First-principles data

r²SCAN predicts that a (0 1 0) slab of orthorhombic gallium monoxide (GaO) [Immm] (slab thickness = 7.9 Å) has a γ_surf of 0.59 J/m^2. r²SCAN+rVV10 gives a (1 1 0) slab of tetragonal WFePt2 [P4/mmm] (slab thickness = 5.8 Å) (remark: doubtful: it includes the strain energy of another functional's geometry) a γ_surf of 3.09 J/m^2. PBEsol predicts that a (11-20) slab of rhombohedral Sc4PtNi2Au [R-3m] (slab thickness = 9.1 Å) has a γ_surf of 1.34 J/m^2. PET-OMAD-S (machine-learned potential) predicts that a (1 0 0) slab of tetragonal In4Sn [P4/nbm] (slab thickness = 12.9 Å) has a γ_surf of 0.54 J/m^2. LDA predicts that a (11-20) slab of rhombohedral In4P3Sb [R3m] (slab thickness = 8.5 Å) (remark: doubtful: it includes the strain energy of another functional's geometry) has a γ_surf of 0.61 J/m^2. LDA gives a (1 0 1) slab of tetragonal Rh3Si [I4/mcm] (slab thickness = 10.8 Å) (remark: doubtful: it includes the strain energy of another functional's geometry) a γ_surf of 2.38 J/m^2. LDA gives a (10-10) slab of trigonal Rb2LiCrBr6 [P-3m1] (slab thickness = 6.3 Å) (remark: doubtful: it includes the strain energy of another functional's geometry) a γ_surf of 0.18 J/m^2. WC predicts that a (10-10) slab of hexagonal VCu2 [P6/mmm] (slab thickness = 10.7 Å) (remark: doubtful: it includes the strain energy of another functional's geometry) has a γ_surf of 2.63 J/m^2. HSE12s predicts that a (1 1 0) slab of tetragonal YHf4Co5 [P4/mmm] (slab thickness = 8.9 Å) (remark: doubtful: it includes the strain energy of another functional's geometry) has a γ_surf of 2.04 J/m^2. r²SCAN predicts that the (100) surface of Ta2Nb [I4/mmm] (9.8 Å film) has a γ_surf of 2.58 J/m^2. LDA gives a (11-20) slab of hexagonal Sc3O [P6322] (slab thickness = 13.9 Å) (remark: doubtful: it includes the strain energy of another functional's geometry) a γ_surf of 1.83 J/m^2. PBEsol gives a (1 0 0) slab of monoclinic WGeAs [C2/m] (slab thickness = 12.0 Å) a γ_surf of 1.74 J/m^2.